[rev-vdW-DF2] supported Nb_4 cluster on hydroxylated α-Al2O3(0001) at a bridging-OH density of 15.3 nm⁻², lowest form found, unreacted with the surface (remark: the same calculation in r2SCAN+rVV10 missed its lab check; may include a change of the surface itself; rests on an intact structure that is metastable against reacting with the surface): E_detach (one atom to an isolated adatom) = 4.25 eV
[r²SCAN+rVV10] Mg_5 on β-Si3N4(10-10) (4.5 NH2 nm⁻² and 4.5 NH nm⁻²), lowest form found, unreacted with the surface (remark: this method missed its lab check; may include a change of the surface itself): E_detach (one atom to an isolated adatom) = 0.58 eV